Computed values

## BiCo₂SbS₂(001) (#4), no spin
r2SCAN+rVV10 results
surface energy σ: 1.02 J/m²

## Sc3Hf2B4N3 (P3m1), (10-13) surface
r2SCAN results
surface energy σ: 2.31 J/m²

## Ca₂La₂AlSi₃(001) (#44)
PBEsol results
surface energy σ: 0.65 J/m²

## Ga₂SiSe₅(100) (#20)
r2SCAN+rVV10 results
surface energy σ: 0.14 J/m²

## Cu₂Hg₂CdBe₃Al₂Te₁₀(101̄) (#5)
r2SCAN+rVV10 results
surface energy σ: 0.46 J/m²

## Ba₂HfSnO₆(101) (#123)
r2SCAN results
surface energy σ: 1.32 J/m²

## SbSiAs₄Te₃(011̄2) (#147)
r2SCAN results
surface energy σ: 0.33 J/m²

## RbSiF5 (C2), (110) surface
r2SCAN+rVV10 results
surface energy σ: 0.18 J/m²

## Si₂BP(101) (#122)
r2SCAN results
remark: may be polar
surface energy σ: 1.73 J/m²

## AgMg₂₆Se₂₆I(331) (#216)
r2SCAN results
remark: may be polar
surface energy σ: 0.65 J/m²

## ordered Ga₀.₅Al₁.₅Te₃(11̄1) (#1)
r2SCAN+rVV10 results
remark: may be polar
surface energy σ: 0.51 J/m²

## Tl2LaCl5 (Pnma), (101) surface
r2SCAN+rVV10 results
surface energy σ: 0.26 J/m²